Calculated properties

## diamond(111) with complete H termination of the top C atoms, one H each, ordered monolayer of the alkyne C14H26 (C-H* + R-C≡CH → C-CH=CHR*, R = dodecyl), molecules packed at 4.56 per nm², 1 to a cell
rev-vdW-DF2 results
number of tail bonds in the gauche conformation: 0 per cell
mean number of adsorbate–substrate bonds: 1 per molecule
bond length from the molecule's C to the surface's C: 1.53 Å

## amorphous In-Zn mixed oxide with a molar In-to-Zn ratio of 1:5, O atom (bonded to 2 In and 2 Zn at 1.98 to 2.18 Å), melt-quench model no. 4, without defects
r²SCAN results
remark: such values missed their lab check; a learned potential made the glass
oxygen-17 quadrupolar coupling C_Q: 2.73 MHz
asymmetry η_Q of the quadrupole coupling tensor: 0.35

## Ti-doped InGaZnO₄ (R3m, 25% of Zn sites substituted, 3.1×10²¹ cm⁻³), non-SOC calculation, crystal with distinct Ga and Zn layers, ordered array of charge-neutral dopants, local symmetry C_s, undoped lattice constants from r2SCAN
TASK on r2SCAN geometries results
remark: not checked against measurements; another form is close in energy, and other methods may prefer it; dopant states pin the Fermi level, so the carrier count is an estimate
penetration of the Fermi level into the rigid conduction band of the undoped host filled with as many electrons: 1.774 eV
D(E_F) for rigid bands of the pure host at matched electron density: 3e+21 per eV per cm³

## nitrogen vacancy with an added fluorine atom near the interface of Al₂O₃ deposited on GaN(0001), N-face GaN(000-1)/Al₂O₃, interface no. 2, 0.9 Å on the GaN side
HISS results
remark: one site in one model; the same calculation in HSE06 missed its lab check
(+2/0) charge transition level above the VBM of GaN: 3.21 eV

## amorphous SiO2 with 4.1 OH per nm², etch step (*O)2SiF(OH) + HCl(g) → (*O)2SiClF + H2O(g) (HCl replacing OH), at a site where one Si atom starts bonded to F at 1.59, O at 1.59, O at 1.61, O at 1.63 Å, 1.45 nm² cell
r2SCAN+rVV10 results
remark: not checked against measurements; one patch of a glass that a learned potential made; one site of one small amorphous model; the reference surface relaxed to a lower form; the surface is metastable, as it has a lower form
binding energy of the reactant on the surface before reaction (negative if bound): -0.51 eV

## hexagonal La₂O₃ (space group P-3m1), Sr–vacancy complex (SrLa–VO), energetically preferred configuration in each charge state
DD-r2SCAN results
remark: not checked against measurements
relaxation volume in charge state -1 with the Fermi level at the valence band maximum: 9.2 Å^3
relaxation volume in charge state -1 with the Fermi level at the conduction band minimum: 8.7 Å^3
rate of change of the formation energy with equibiaxial tensile strain in (001), charge -1, Fermi level at the top of the valence band: -99 meV/%
lowest slope of formation energy vs. tensile strain among defect orientations, uniaxial stress along [100], charge -1, Fermi level at the valence band maximum: -28 meV/%
formation energy change per unit tensile strain under [100] uniaxial stress, highest value over orientations, q = -1, E_F at the valence band maximum: -14 meV/%

## RuCl₄ adsorbed on Ru(0001) with an H precoverage of 11.8 nm⁻², lateral cell area: 1.02 nm²
r2SCAN+rVV10//rev-vdW-DF2 results
remark: the same calculation in rev-vdW-DF2 missed its lab check on clean surfaces; may be bound too weakly, as this method favours another spin
E_ads (negative if bound): -4.45 eV

## hafnon (HfSiO₄), Y–H complex (Y(Hf)–Hᵢ), charge +1, spin 1/2, about C1 symmetry, nucleus: Hf with 8 O at 2.05 to 2.30 Å, 2.18 Å from the atom with the most spin
r2SCAN on HSE06 geometries results
spin density integrated over the atom's Voronoi cell: -0.010 electrons

## aqueous-phase attack of the H₂F₃⁻ ion that cleaves the Si–N bond of Si(OH)F₂-NHSiH₃ (a cluster representing silicon nitride), 3 additional explicit H₂O, etchant at 1 mol L⁻¹, associative reaction path
LC-ωPBE-D3(BJ)/SMD//B3LYP-D4 results
remark: this method missed its lab check; ωB97M-V's Si-N barriers are far below those from measured etch rates
Δ‡G at 25 °C (greatest increase from the reactants or any preceding local minimum): 34.6 kJ mol⁻¹
log10 of the pseudo-first-order Eyring rate constant per bond in s⁻¹ at 25 °C and 1 mol/L etchant: 6.7

## CaO (space group Fm-3m), pure shear stress on the (110) plane in the [1-10] direction
r²SCAN results
remark: this method missed its lab check; in r2SCAN an instability sets in before the peak
τ_ideal (true shear stress, first peak): 12.3 GPa
normalized ideal shear strength τ_max/G: 0.144

## In-Ga-Zn oxide (amorphous, 3:1:1 metal atomic ratio), O atom (bonded to 3 In and 1 Zn; 3.44 Å from the defect) at interstitial H (charge +1; as a hydroxyl; nearest metals In at 2.5 Å, Ga at 2.6 Å, In at 2.7 Å, In at 2.7 Å and In at 2.7 Å)
HSE06 on r2SCAN geometries results
remark: such values missed their lab check; a learned potential made the glass
oxygen-17 quadrupolar coupling C_Q: 2.02 MHz

## Bi₃SbTe₆ (space group R-3m), B at the Te position (BTe), ordered alloy, Wyckoff position 3a, coordinated by 6 Bi at an average distance of 3.26 Å
HSE results
remark: a further charge may be stable; this method missed its lab check
highest stable defect charge state: 5 e
lowest stable charge state: -3 e

## 3C-GaP, N–O complex (NP–OP), charge 0, Cs symmetry, local vibrational mode: the 3rd highest of 5
RPBE at r2SCAN's lattice results
harmonic mode frequency ω (64-site supercell, Brillouin zone sampled at one point): 436 1/cm

## baddeleyite (ZrO₂), Ge–La complex (GeZr–LaZr), charge 0, spin 1/2, about C1 symmetry, nucleus: Zr with 7 O at 2.06 to 2.21 Å, 2.18 Å from the atom with the most spin
DD-PBE0 on HSE06 geometries results
remark: a lower, rearranged state exists
⁹¹Zr nuclear quadrupole coupling constant (NQCC): -25.8 MHz
spin density integrated over the atom's Voronoi cell: -0.006 electrons

## gas-phase dissociation Te(OiPr)2⁺ → Te(OiPr)⁺ + OiPr
ωB97M-V//ωB97X-D3(BJ) results
remark: not checked against measurements
fragmentation energy at 0 K: 2.86 eV

## reaction CoCp(CO)2(g) + 4 SiH3Cl(g) → CoSi2(s) + CpH(g) + 2 SiCl2(g) + 2 CO(g) + 11/2 H2(g)
r2SCAN+rVV10//rev-vdW-DF2 results
remark: this method missed its lab check, putting depositions too far uphill
electronic contribution to the reaction energy: 3.39 eV
ΔG_rxn (200 °C, each gas at 1 bar): -0.18 eV
ΔG_rxn (300 °C, each gas at 1 bar): -0.85 eV
ΔG_rxn (400 °C, each gas at 1 bar): -1.53 eV

## amorphous In-Zn mixed oxide with a molar In-to-Zn ratio of 5:1, H on metal at an O vacancy holding one H (charge +1)
LAK on r2SCAN geometries results
remark: such values missed their lab check, which had only other elements; a learned potential made the glass; some sites include a lasting rearrangement of the glass
size of the quadrupole coupling C_Q of ²H, mean over the 4 sites where it's bonded to 1 In and 1 Zn: 0.060 MHz

## bare alpha-Al₂O₃ (0001), C atom (bonded to 2 H, N and C; 2.9 Å above the adsorbate-free surface's top heavy atom; one of 4 alike) of intact adsorbed Ta(NtBu)(NEt2)3, coverage = 0.73/nm2
r2SCAN ΔSCF on r2SCAN+rVV10 geometries results
remark: not checked against measurements; partly dissociated, with a bond stretched by over 18%
core-level C 1s binding-energy shift (relative to C bonded to 2 H, N and C in gaseous Ta(NtBu)(NEt2)3, a mean over 6 such atoms): -0.50 eV
initial-state part of the C 1s shift (relative to C bonded to 2 H, N and C in gaseous Ta(NtBu)(NEt2)3, a mean over 6 such atoms): 0.31 eV
final-state (screening) part of the C 1s shift (relative to C bonded to 2 H, N and C in gaseous Ta(NtBu)(NEt2)3, a mean over 6 such atoms): -0.81 eV

## In-Ga-Zn oxide (amorphous, 2:3:1 metal atomic ratio), O atom (bonded to 2 In and 1 Ga; to 1 In, 1 Ga and 1 Zn without the defect; 2.71 Å from the defect) at an O vacancy holding one H (charge +1; as H on metal; the missing O was bonded to 3 In; nearest metals In at 2.0 Å, In at 2.1 Å, In at 2.4 Å, Ga at 3.1 Å and Zn at 3.3 Å)
r²SCAN results
remark: such values missed their lab check; a learned potential made the glass
oxygen-17 quadrupolar coupling C_Q: 3.66 MHz
asymmetry η_Q of the quadrupole coupling tensor: 0.76

## N_O defect in a-Ga-Zn-O (Ga/Zn = 2/1), O site originally coordinated by two Ga (1.83, 1.84 Å) and one Zn (2.02 Å), Fermi level at the CBM, referenced to ½N₂ and ½O₂
r²SCAN results
remark: a learned potential made the glass; not checked against measurements, and a related check on crystals missed; a single hole may be bound too weakly; one site in one model
formation energy of the defect in the 0 charge state: 4.46 eV

## ordered Ga₀.₅Al₀.₅Sb (space group P-4m2), Bi at the Ga position (BiGa), alloy with ordered site occupancies, growth conditions best suited to forming the defect, μ_Bi − μ_Bi(elemental) = -0.03 eV, μ_Ga − μ_Ga(elemental) = -0.41 eV
r2SCAN+rVV10 with HSE06 band edges results
remark: not checked against measurements
charge-state +2 formation energy (E_F at the VB maximum): 0.72 eV
charge-state +1 formation energy (E_F at the VB maximum): 0.81 eV
charge-state 0 formation energy (E_F at the VB maximum): 1.31 eV
charge-state -1 formation energy (E_F at the VB maximum): 3.03 eV
charge-state -2 formation energy (E_F at the VB maximum): 4.42 eV
formation energy (E_F = E_g/2): 1.31 eV

## Hf(MeCp)2N adsorbed on Hf/N-terminated HfN(100)
rev-vdW-DF2 results
remark: an adsorbate's ring lies on the surface, and has nearly left its metal
Hf-H bond length of the adsorbed species: 2.09 angstrom
C-H bond length of the adsorbed species: 1.17 angstrom
Hf-N bond length of the adsorbed species: 1.90 angstrom

## gaseous Al(acac)Cl2, 10 Pa in 100 Pa of N2, acac: acetylacetonate
unimolecular rate theory on r2SCAN-D4//PBE0-D3(BJ) results
remark: the same calculation in ωB97M-V missed its lab check on main-group rates; faster routes may be missing
log k upper limit (base 10, k in s⁻¹) for total one-step unimolecular decomposition at 100 °C: -28.9
log k upper limit (base 10, k in s⁻¹) for total one-step unimolecular decomposition at 200 °C: -18.2
log k upper limit (base 10, k in s⁻¹) for total one-step unimolecular decomposition at 300 °C: -11.3

## m-HfO₂, Bi at the Hf position (BiHf), charge 0, spin 1/2, about C1 symmetry, nucleus: Hf with 7 O at 2.03 to 2.24 Å, 3.93 Å from the atom with the most spin
DD-PBE0 on HSE06 geometries results
remark: this charge is never the stable one
spin density integrated over the atom's Voronoi cell: 0.006 electrons

## (2×1)-reconstructed Si₀.₅Ge₀.₅(100) surface with each dimer atom terminated by one chlorine atom, etch step (*GeCl)(*Si)2SiCl + HCl(g) → (*GeCl)(*Si)SiCl2 + *SiH (HCl breaking the Si-Si back bond), reactant geometry at Si: r(Si–Cl) = 2.05, r(Si–Si) = 2.34 and 2.36, r(Si–Ge) = 2.47 Å, scissile bond 2.36 Å, A_cell = 1.22 nm²
r2SCAN+rVV10 results
remark: one random arrangement of the alloy
ΔZPE‡ (relative to the adsorbed state): -0.06 eV
zero-point energy correction to the TS energy with respect to the isolated reactants: -0.03 eV
ΔZPE for reactant adsorption: 0.02 eV
zero-point energy correction to the reaction energy relative to the separated reactants: 0.06 eV

## amorphous In-Zn mixed oxide with a molar In-to-Zn ratio of 1:2, O atom (bonded to 1 In and 3 Zn; 3.96 Å from the defect) at interstitial H (charge -1; as a hydroxyl; nearest metals Zn at 2.3 Å, Zn at 2.4 Å, In at 2.8 Å, Zn at 3.0 Å and In at 3.0 Å)
LAK on r2SCAN geometries results
remark: such values missed their lab check; a learned potential made the glass; it may ionize in a larger cell; metals trap two of the electrons, and in HSE06 such forms are almost never as stable as charge +1
oxygen-17 quadrupolar coupling C_Q: -1.21 MHz

## gas-phase dissociation NbF5(NHMe2) → NbF4(NHMe2) + F
r2SCAN-D4//ωB97X-D3(BJ) results
remark: not checked against measurements
bond cleavage energy at 0 K: 5.71 eV

## wurtzite GaN, Cd–S complex (CdGa–SN), charge +1, spin 1/2, about C1 symmetry, nucleus: Ga with 4 N at 1.94 Å, 1.94 Å from the atom with the most spin
r2SCAN on HSE06 geometries results
C_Q(⁶⁹Ga): 7.15 MHz
spin density integrated over the atom's Voronoi cell: -0.003 electrons

## the second transition state in the aqueous cleavage of the Ge-O bond of Ge(OH)3-OGe(OH)3 (a cluster model of GeO2) by OH⁻, 4 further explicit waters, etchant at 1 mol/L, associative path; at this point: Ge-O breaks
ωB97M-V/SMD//B3LYP-D4 results
Wiberg bond order (WBO) of the germanium–oxygen bond to the leaving group: 0.17
intrinsic atomic orbital partial charge on the central germanium atom: 1.73 e
leaving O atom charge (IAO): -1.00 e

## wurtzite AlN with Ca on 8.33% of the cation sites and Zr on 8.33% of the cation sites, (0001) film at -3% biaxial strain, one quasi-random Al40Ca4Zr4N48 cell, uniform polarization reversal through the layered hexagonal structure
r2SCAN+rVV10 results
remark: this method missed its lab check; real films switch at far lower fields
intrinsic switching field from the maximum slope of the energy path, forward: 48.8 MV/cm
E_c (intrinsic, max. path slope, backward): 46.6 MV/cm

## O vacancy with added N near the interface of nitrided SiO2 on the polar faces of 4H-SiC, 0.9 Å into the amorphous SiO₂ from interface 1, the Si face, (0001), of 4H-SiC against nitrided SiO₂
HISS results
remark: one site in one model; the same calculation in HSE06 missed its lab check
Fermi level above the 4H-SiC VBM at which charge states 0 and -1 have equal formation energy: 1.78 eV

## beta-Ga2O3 (space group C2/m), P on O's site, on the O site with 4 Ga neighbours at a mean 2.01 Å, net spin 1 μB at charge +4 and 0 μB at charge +3
HSE results
remark: it has rearranged away from the named sites; one charge is never the lowest (negative U); the same atoms are lower as another defect; an unsure charge correction; one vibration describes it poorly; the host also self-traps holes; such barriers missed their lab check, and real ones can be far lower
classical hole capture barrier at charge +3 from the configuration coordinate diagram: 0.03 eV
ΔE_b for h⁺ capture (Marcus), initial charge state +3: 0.00 eV